Task: estimate the r2SCAN meta-GGA result for Pb substituting for Sb (6-fold site) in LaSb5O12 in R-3m (1 in 10).
Answer: net spin magnetisation per cell 1 μB and largest on-site spin moment 0.077 μB

Task: estimate the HISS result for NbSn2Se3S3 in Cm (remark: doubtful: it includes the strain energy of another functional's geometry).
Answer: E_mix (ref. NbSn2S6 and NbSn2Se6, both C2/m) -9.613 meV/atom

Q: What does DFT (PBEsol) give for the (100) facet of Ca2PtO4 in Pbam (11.4 Å thin film)?
A: The surface energy γ is 1.9 J m⁻².

Task: estimate the DFT-LDA result for a free-standing 2D crystal of ZrOTe in P4/nmm (2 ML).
Answer: electron affinity χ 4.8 eV

Task: estimate the PET-OMat-S (machine-learned potential) result for Mn4VFeGe2N2 in I422.
Answer: arithmetic mean of the Voigt and Reuss shear moduli 65.88 GPa, aggregate Young's modulus Y (VRH) 162.5 GPa, highest zone-center phonon frequency of the computed cell 595.3 cm^-1, E_mix (ref. Mn2FeGeN and Mn2VGeN, both I4/mcm) 6.680 meV/atom, Poisson's ratio (Hill) 0.234 and isotropic aggregate V_P 5.041 km/s

Task: estimate the r²SCAN+D3(BJ)-ATM result for the (10-10) facet of Mg3RuRh2Sn3 in P-62m (19.5 Å thin film).
Answer: WF 4.2 eV

Task: estimate the r2SCAN meta-GGA result for Ta5Au in Cmmm.
Answer: calculated band-gap energy 0.0 eV

Q: What does r2SCAN meta-GGA give for the (10-10) surface of La3NiIn3Ge2 in P-62m (19.4 Å film)?
A: The calculated band-gap energy is 0.0 eV.

Task: estimate the DFT-LDA result for Si replacing Ga (next to 2 As and 2 P) in Ga5P2As2Sb in C2 (1/15 substitution) (remark: doubtful: it includes the strain energy of another functional's geometry).
Answer: substitutional energy 1.4 eV

Q: What does HSE06 hybrid DFT give for the (100) facet of GdFe2B2 in I4/mmm (5.4 Å thin film)?
A: The WF is 3.8 eV.

Q: What does DFT (PBEsol) give for the (100) facet of Mg3SnSe4 in I-42m (12.3 Å thin film)?
A: The surface energy γ is 0.7 J m⁻².

Q: What does HSE06 hybrid DFT give for Mo replacing vanadium in A15 V3Pd (doped with 16.7% molybdenum)?
A: The near-Fermi-level density of states (DOS, window half-width ≈ 0.4 eV) is 0.738 states/eV per atom.